| Compound | System | Method | Remark | Activation energy (E_a) relative to the adsorbed reactant state [eV] | E_TS − E(separately adsorbed products) [eV] | ΔΔE_TS (covered − clean, each vs. gas phase) [eV] |
|---|---|---|---|---|---|---|
| elementary step HCHO* → CH₂* + O* on CO-covered Mo(110) with 12.5 preadsorbed CO per nm² | 1.12 nm² surface supercell | rev-vdW-DF2 | this method missed its lab check on clean surfaces' barriers | 0.93 | 2.23 | 1.90 |